First-principles data

Calculations on a regular Zn-O bond near the interface of amorphous HfO2 on amorphous In3GaZn2O8 (0.9 Å into the amorphous HfO2 from interface 1, total charge 0, reaction: among the atoms of Zn-O + HF, a step that breaks O-H and Hf-O and forms Zn-O, O-Hf and O-H) with hybrid DFT (HSE06) (remark: one path at one site in one model; a more direct path may be much lower; more than one step, with one saddle converged; not checked against measurements) yield a transition-state energy, ETS, with the bare neutral site and HF in the gas phase as the energy zero of 0.57 eV.
With DFT (r2SCAN), we obtain for an O vacancy near the interface of amorphous SiO2 on amorphous InGaZnO4 (model 2) (1.8 Å into the amorphous SiO2 from interface 1, total charge 0, reaction: Si-Si + HF → Si-F + H-Si) (remark: one path at one site in one model; may include a change elsewhere in the stack; not checked against measurements) a transition-state energy, ETS, with the bare neutral site and HF in the gas phase as the energy zero of 0.68 eV and a FS energy referenced to the separated reactants, neutral site and gas-phase HF of -3.17 eV.
Calculations on near-interface V_O, monoclinic HfO2(001) on amorphous SiO2 (2.2 Å into the amorphous SiO2 from interface 1, total charge 0, reaction: among the atoms of Si-Si + HF, a step that breaks Hf-F, O-Si, Si-F, Si-O and Si-H and forms Si-H and Si-F) with HISS (remark: one path at one site in one model; a more direct path may be much lower; not checked against measurements) yield a transition-state energy, ETS, with the bare neutral site and HF in the gas phase as the energy zero of -1.28 eV.
With r²SCAN+rVV10, we obtain for intact In–O bond near the amorphous Al2O3/amorphous InGaZnO4 interface (3.3 Å into the amorphous InGaZnO4 from interface 2, total charge 0, reaction: In-O + HF → In-F + H-O) (remark: one path at one site in one model; more than one step, with one saddle converged; not checked against measurements) a transition-state energy, ETS, with the bare neutral site and HF in the gas phase as the energy zero of -0.32 eV.
With r²SCAN+rVV10, we obtain for a regular Al-O bond near the interface of Al2O3 on Al0.25Ga0.75N(0001) (1.6 Å into the amorphous Al2O3 from interface 1, the Ga face, (0001), of Al0.25Ga0.75N against Al2O3, total charge 0, reaction: among the atoms of Al-O + HF, a step that breaks O-Al, Al-F, O-H and Al-F and forms O-H, O-Al, Al-F and Al-F) (remark: one path at one site in one model; a more direct path may be much lower; not checked against measurements) a transition-state energy, ETS, with the bare neutral site and HF in the gas phase as the energy zero of 1.21 eV.
Calculations on a regular Al-O bond near the interface of Al2O3 on Ga-terminated GaAs(001) (1.2 Å into the amorphous Al2O3 from interface 1, the upper cation-terminated (001) face of GaAs against Al2O3, total charge 0, reaction: Al-O + HF → Al-F + H-O) with HISS (remark: one path at one site in one model; the bonds that change differ from those named; may include a change elsewhere in the stack; not checked against measurements) yield a transition-state energy, ETS, with the bare neutral site and HF in the gas phase as the energy zero of 0.83 eV and a FS energy referenced to the separated reactants, neutral site and gas-phase HF of -0.95 eV.